Computed values

## amorphous InGaZnO_x (In/Ga/Zn molar ratio 1/2/1), O atom (bonded to 1 In, 1 Ga and 1 Zn; 2.98 Å from the defect) at an O vacancy holding one H (charge -1; as H on metal; the missing O was bonded to 1 In, 2 Ga and 1 Zn; nearest metals Ga at 1.6 Å, In at 1.8 Å, Ga at 2.1 Å, Zn at 2.6 Å and Zn at 3.6 Å)
r²SCAN results
remark: such values missed their lab check; a learned potential made the glass; metals trap two of the electrons, and in HSE06 such forms are almost never as stable as charge +1
¹⁷O QCC (C_Q): 4.79 MHz
electric-field-gradient (EFG) asymmetry η: 0.79

## amorphous InGaZnO_x (In/Ga/Zn molar ratio 5/1/3), O atom (bonded to 3 In and 1 Zn; 2.80 Å from the defect) at interstitial H (charge -1; as a hydroxyl; nearest metals In at 2.5 Å, In at 2.6 Å, In at 2.6 Å, In at 2.7 Å and Zn at 3.4 Å)
r²SCAN results
remark: such values missed their lab check; a learned potential made the glass; it may ionize in a larger cell; metals trap two of the electrons, and in HSE06 such forms are almost never as stable as charge +1; includes a lasting rearrangement of the glass
¹⁷O QCC (C_Q): -2.38 MHz
electric-field-gradient (EFG) asymmetry η: 0.57

## amorphous InGaZnO4, O atom (bonded to 1 In, 1 Ga and 1 Zn; 2.93 Å from the defect) at an O vacancy (charge 0; the missing O was bonded to 2 Ga and 1 Zn; nearest metals Ga at 1.6 Å, Ga at 1.6 Å, Zn at 2.0 Å, Zn at 3.8 Å and In at 3.8 Å)
LAK on r²SCAN geometries results
remark: such values missed their lab check; a learned potential made the glass
¹⁷O QCC (C_Q): 5.28 MHz

## a-In-Ga-O (cation ratio In:Ga = 1:5), O atom (bonded to 1 In and 2 Ga; 3.09 Å from the defect) at interstitial H (charge -1; as a hydroxyl; nearest metals Ga at 2.5 Å, Ga at 2.5 Å, Ga at 2.7 Å, Ga at 3.0 Å and Ga at 3.1 Å)
r²SCAN results
remark: such values missed their lab check; a learned potential made the glass; metals trap two of the electrons, and in HSE06 such forms are almost never as stable as charge +1; includes a lasting rearrangement of the glass
¹⁷O QCC (C_Q): 4.87 MHz
electric-field-gradient (EFG) asymmetry η: 0.37